DFT results

[RPBE ΔSCF on r2SCAN+rVV10 geometries] (2×2)-O_hcp/Ru(0001) at θ_O = 0.25, surface Ru atom (bonded to 9 Ru, and to Cl of the adsorbate; 1.2 Å below the adsorbate-free surface's top heavy atom; one of 3 alike) beside reacted Si(nPr)Cl3 (split into C3H7ClSi (on O and Ru) and 2 × Cl (on Ru)), adsorbate coverage of 0.99 per nm² (remark: its lab check passed, but had no case like this; other products may be lower): Ru 3d5/2 core-level binding energy (CLBE, Fermi-level reference, aligned to one measured peak) = 279.72 eV, Ru 3d5/2 core-level shift with respect to the substrate line = -0.28 eV
[RPBE ΔSCF on r2SCAN+rVV10 geometries] bare RuAl(110) surface, surface Ru atom (bonded to 6 Al and 4 Ru, and to C of the adsorbate; 0.1 Å above the adsorbate-free surface's top heavy atom; Ru-Al 2.53 to 2.67 Å, Ru-Ru 2.93 to 3.08 Å, Ru-adsorbate C 1.87 Å) beside reacted W(CO)6 (split into C4O4W (on Al and Ru) and 2 × CO (on Ru)), adsorbate coverage of 1.00 per nm² (remark: its lab check passed, but had no case like this; its calibration, in a metal, may not carry over; other products may be lower): Ru 3d5/2 core-level binding energy (CLBE, Fermi-level reference, aligned to one measured peak) = 279.26 eV